First-principles data

At the r²SCAN+rVV10 level, monoclinic Cs₄AuI₇ (C2/m) shows an electrons per atom (filled shells, Cs 5p) of 6.0, a band centre from the Fermi level (filled shells, Cs 5p) of -8.23 eV, an electrons per atom (filled shells, Au 5d) of 9.5, a band centre from the Fermi level (filled shells, Au 5d) of -3.53 eV, an electrons per atom (filled shells, I 5p) of 5.5 and a band centre from the Fermi level (filled shells, I 5p) of -2.06 eV. According to r²SCAN, orthorhombic Ag₄Au₃Sn (Immm) has an electrons per atom (filled shells, Ag 4d) of 9.9, a band centre from the Fermi level (filled shells, Ag 4d) of -4.78 eV, an electrons per atom (filled shells, Au 5d) of 9.8, a band centre from the Fermi level (filled shells, Au 5d) of -4.43 eV, an electrons per atom (filled shells, Sn 5s) of 1.7 and a band centre from the Fermi level (filled shells, Sn 5s) of -7.37 eV. At the r²SCAN level, bromide sodalite Na₄Al₃Si₃O₁₂Br shows an electrons per atom (filled shells, Al 3p) of 0.7, a band centre from the valence band top (filled shells, Al 3p) of -3.20 eV, an electrons per atom (filled shells, Si 3p) of 0.9, a band centre from the valence band top (filled shells, Si 3p) of -3.71 eV, an electrons per atom (filled shells, O 2p) of 5.2 and a band centre from the valence band top (filled shells, O 2p) of -2.12 eV. According to r²SCAN, tetragonal YSc₂Mg (I4/mmm) has an electrons per atom (filled shells, Y 4d) of 2.5, a band centre from the Fermi level (filled shells, Y 4d) of -1.03 eV, an electrons per atom (filled shells, Sc 3d) of 1.8 and a band centre from the Fermi level (filled shells, Sc 3d) of -0.77 eV. According to r²SCAN, RbNa4Ag3F12 (Im-3) has an electrons per atom (filled shells, Rb 4p) of 6.0, a band centre from the Fermi level (filled shells, Rb 4p) of -8.64 eV, an electrons per atom (filled shells, Ag 4d) of 9.0, a band centre from the Fermi level (filled shells, Ag 4d) of -3.38 eV, an electrons per atom (filled shells, F 2p) of 5.6 and a band centre from the Fermi level (filled shells, F 2p) of -3.23 eV. At the r²SCAN level, monoclinic BaLaAu₂ (P2₁/m) shows an electrons per atom (filled shells, Au 5d) of 9.7 and a band centre from the Fermi level (filled shells, Au 5d) of -4.81 eV. According to r²SCAN, rhombohedral BaMo₆Se₈ (R-3) has an electrons per atom (filled shells, Ba 5p) of 6.0, a band centre from the Fermi level (filled shells, Ba 5p) of -13.43 eV, an electrons per atom (filled shells, Mo 4d) of 5.2, a band centre from the Fermi level (filled shells, Mo 4d) of -2.49 eV, an electrons per atom (filled shells, Se 4p) of 4.5 and a band centre from the Fermi level (filled shells, Se 4p) of -3.34 eV. According to r²SCAN+rVV10, orthorhombic Sb₂SeS₂ (Pnma) has an electrons per atom (filled shells, Sb 5s) of 1.9, a band centre from the valence band top (filled shells, Sb 5s) of -8.78 eV, an electrons per atom (filled shells, Sb 5p) of 2.4, an electrons per atom (filled shells, Se 4p) of 4.4, a band centre from the valence band top (filled shells, Se 4p) of -2.59 eV and an electrons per atom (filled shells, S 3p) of 4.6.